DFT results

α-Al2O3, Y replacing Al next to Zr replacing Al, charge -1, spin 1, about C1 symmetry, nucleus: Y with 6 O at 2.10 to 2.30 Å, part of the defect, 2.7 Å from the atom with the most spin by HSE06 (remark: hardly checked against measurements for such a metal; the orbital term is left out, and may be large; the isotropic part lacks core polarization) -> ⁸⁹Y HFC principal value (smallest in magnitude) -6.91 MHz, ⁸⁹Y principal hyperfine coupling constant (intermediate in magnitude) -7.52 MHz, largest-magnitude principal component of A(⁸⁹Y) -16.1 MHz